{"formula": "Na2H2ClF3", "sg": "Pm, monoclinic", "case": "+4.5% biaxial strain in the (001) plane", "xc": "GGA-PBEsol", "volume [Å³ per atom]": 15.4}
{"formula": "Ag2Au2Br3Cl5", "sg": "P1", "xc": "HSE06+D3(BJ)", "volume [Å³ per atom]": 25.2}
{"formula": "YTeCl", "sg": "P4/nmm, tetragonal", "xc": "vdW-DF2", "elastic constant C33 [GPa]": 106.1, "elastic constant C44 [GPa]": 22.37, "Poisson's ratio (Hill average)": 0.305, "longitudinal speed of sound in a polycrystal [km/s]": 4.230, "transverse speed of sound in a polycrystal [km/s]": 2.242, "elastic Debye temperature [K]": 247.0}
{"formula": "SnBr2I2", "sg": "C2/c", "case": "at 4.5 GPa", "xc": "SevenNet-0+D3(BJ) (machine-learned potential)", "lowest optical phonon at the zone centre (negative if imaginary) [cm⁻¹]": 27.78}
{"formula": "α-Zn2V2O7", "sg": "C2/c", "case": "+2.25% shear strain between [010] and [100]", "xc": "r2SCAN+D3(BJ)", "mean electronic relative permittivity": 4.149, "long-wavelength refractive index (mean over directions)": 2.037}
{"formula": "MgCu5", "sg": "P-62m, hexagonal", "xc": "SevenNet-l3i5 (machine-learned potential)", "bulk modulus [GPa]": 112}
{"formula": "PtNi2Si3", "sg": "P4/mmm, tetragonal", "xc": "GGA-PBEsol", "theoretical band gap [eV]": 0.00}
{"formula": "SrScInSnO6", "sg": "R3, rhombohedral", "xc": "GGA-PBEsol", "remark": "without LO-TO splitting", "top optical phonon [cm⁻¹]": 646}
{"formula": "Ta2CrMn3", "sg": "R-3m, rhombohedral", "xc": "GGA-PBEsol", "transverse speed of sound in a polycrystal [km/s]": 2.715, "elastic Debye temperature [K]": 386.4}
{"formula": "Ta2Fe3Mn", "sg": "R-3m, rhombohedral", "xc": "r2SCAN+rVV10", "energy of formation [eV per atom]": -0.11}
{"formula": "Ba2SbAsO6", "sg": "Fm-3m, cubic", "xc": "r²SCAN", "remark": "doubtful: the cell and its end members may not have kept one structure", "energy of mixing from BaSbO3 and BaAsO3 in the R-3 structure [meV/atom]": 8.661}
{"formula": "CaMg2Cd2", "sg": "I4/mmm, tetragonal", "case": "on the lattice of CaMg2Zn2", "xc": "HSE12s", "density of states within about 0.2 eV of the Fermi level [states/eV per atom]": 0.464}
{"formula": "K2Mg3PbP4", "sg": "C222, orthorhombic", "xc": "PET-OMat-S (machine-learned potential)", "lowest optical phonon at the zone centre (negative if imaginary) [cm⁻¹]": 38.23}
{"formula": "Li2SrSnTe4", "sg": "I-42m, tetragonal", "xc": "BLYP", "remark": "doubtful: it relaxed to a cell whose proportions differ from the given one's by over 8%", "mean electron mass [electron masses]": 0.38}
{"formula": "GeGaSbSe", "sg": "P3m1", "xc": "PBEsol+D3(BJ)", "remark": "doubtful: it relaxed to a cell whose proportions differ from the given one's by over 8%", "volume [Å³ per atom]": 24.9}
{"formula": "LaTaO4", "sg": "Cmc21, orthorhombic", "case": "+3% biaxial strain in the (100) plane", "xc": "PET-MAD-S 1.6 (machine-learned potential)", "lowest optical phonon at the zone centre (negative if imaginary) [cm⁻¹]": 65.52}